Task: estimate the r²SCAN result for moganite (silica).
Answer: rms displacement along one axis at 298 K (Si) 0.077 Å and rms displacement along one axis at 298 K (O) 0.106 Å

Q: What does r²SCAN give for GaRhS3 (space group Pnma)?
A: The rms displacement along one axis at 298 K (Ga) is 0.097 Å, the rms displacement along one axis at 298 K (Rh) is 0.072 Å and the rms displacement along one axis at 298 K (S) is 0.088 Å.

Task: estimate the r²SCAN result for ZnBa2N2 (space group I4/mmm, #139).
Answer: rms displacement along one axis at 298 K (Ba) 0.103 Å, rms displacement along one axis at 298 K (Zn) 0.103 Å and rms displacement along one axis at 298 K (N) 0.128 Å

Task: estimate the r²SCAN+rVV10 result for TaCu3Te3Se (space group R3m, #160).
Answer: rms displacement along one axis at 298 K (Cu) 0.117 Å, rms displacement along one axis at 298 K (Ta) 0.083 Å, rms displacement along one axis at 298 K (Te) 0.101 Å and rms displacement along one axis at 298 K (Se) 0.102 Å